DFT results

Q: What does r2SCAN meta-GGA give for trigonal erbium oxyselenide (101̄0) in P3̄m1 (terminated by half a layer of Se, with ErO beneath)?
A: The outer atoms move out from slab middle (Se) is 0.22 Å.

Q: What does r2SCAN meta-GGA give for monoclinic Ta₇Mo (1 1 2) in C2/m (Ta₇Mo-terminated, with Ta₇Mo beneath)?
A: The outer atoms move out from slab middle (Mo) is -0.16 Å.

Q: What does r2SCAN meta-GGA give for monoclinic BiGaAl₂O₆ (0 0 1) in C2/c (O-terminated, with O and Al beneath)?
A: The outer atoms move out from slab middle (O) is -0.40 Å.

Q: What does r²SCAN+U give for melilite-type Sr₂CoGe₂O₇ (1 0 1) (terminated by O (out of GeO), with Sr, O, O, Ge (out of GeO) and O beneath)?
A: The outer atoms move out from slab middle (O) is -0.03 Å.

Q: What does r2SCAN meta-GGA give for tetragonal ordered Sr₀.₅Ca₀.₅O (1 0 1) in I4₁/amd (SrO-terminated, with CaO beneath)?
A: The outer atoms move out from slab middle (O) is -0.15 Å and the outer atoms move out from slab middle (Sr) is 0.01 Å.

Task: estimate the r2SCAN meta-GGA result for tetragonal Nb₂AuSn (1 1 2) in I4/mmm (Nb₂AuSn-terminated, with Nb₂AuSn beneath).
Answer: outer atoms move out from slab middle (Nb) -0.13 Å, outer atoms move out from slab middle (Sn) 0.36 Å and outer atoms move out from slab middle (Au) -0.04 Å

Q: What does r2SCAN meta-GGA give for orthorhombic Tl₂AlF₅ (0 1 0) in Cmcm (terminated by half a layer of Tl, with F beneath)?
A: The outer atoms move out from slab middle (Tl) is -0.29 Å.

Q: What does r2SCAN meta-GGA give for hexagonal Ba₃V₂O₃S₄ (112̄0) in P6₃ (Ba-terminated, with S beneath)?
A: The outer atoms move out from slab middle (Ba) is -0.19 Å.